* SiGe8C in R3m: MACE-MPA-0 (machine-learned potential) G_Hill 35.01 GPa, E_Hill 89.74 GPa, C11 122.6 GPa, C12 46.45 GPa, C13 36.93 GPa, C33 130.5 GPa
* HfNW in P4/nmm: PET-OMat-S (machine-learned potential) G_Hill 132.5 GPa, E_Hill 339.7 GPa, C11 408.4 GPa, C12 178.1 GPa, C13 175.3 GPa, C33 460.7 GPa